compound & space group & functional & E$_{f}$ [eV/atom] \\
\hline
ordered InAs$_{0.5}$Sb$_{0.5}$ & C2/m, #12 & PET-OMAD-S (machine-learned potential) & -0.03 \\
Cu12AlAg3 & Immm & PET-OMAD-S (machine-learned potential) & 0.01 \\